1. La2ZrSeS4 [Pbam]: r2SCAN+rVV10 volume per atom 23.4 A^3/atom
2. tetragonal EuFe4Al8 [I4/mmm, tetragonal]: r2SCAN net magnetization 0.07 μ_B/atom
3. MgAuBr [P-3m1]: HSE06 calculated energy band gap 0.67 eV
4. orthorhombic NaLi2AlF6 [Iba2, orthorhombic]: PBE0 enthalpy of formation -3.35 eV atom⁻¹
5. rhombohedral Li4ZnFe3O8 [R-3m, rhombohedral]: PBEsol frontier d-band width W 3.19 eV, largest hopping integral in the frontier d bands 0.330 eV, spread in frontier d-orbital energies ε_d 1.92 eV
6. orthorhombic MnV2O5 [Cmcm, orthorhombic]: r2SCAN+U volume per atom 11.4 A^3/atom
7. cubic Cu2MgO4 [Fd-3m, cubic], compare: mixture: LDA LDA equilibrium volume 9.90 A^3/atom, formation energy in the local density approximation -1.257 eV atom⁻¹, maximum local magnetic moment (LDA) 0.87 μ_B
8. Rb2CaCuF6 [P4/mmm]: r2SCAN (remark: the magnetic order is undecided) net magnetization 0.00 μ_B/atom